| Formula | Symmetry | Method | NN Au–Te separation [Å] | NN Y–Te separation [Å] |
|---|---|---|---|---|
| Au1 Te2 Y1 | #46 | r2SCAN+rVV10 | 2.71 | 3.03 |